Computed values

Task: estimate the r2SCAN+rVV10 result for rhombohedral Sb<sub>2</sub>TeSe<sub>2</sub>(0001) covered by L10 MnPt(110) (remark: this method failed a lab check: work of separation).
Answer: work of separation 1.22 J/m²

Task: estimate the r2SCAN+rVV10 result for the TiAl(101)/quartz-structured SiO<sub>2</sub>(0001) interface (remark: this method failed its lab check).
Answer: work of separation 0.26 J/m², work of adhesion (at most twice the metal's surface energy) 0.26 J/m² and contact angle 151 degrees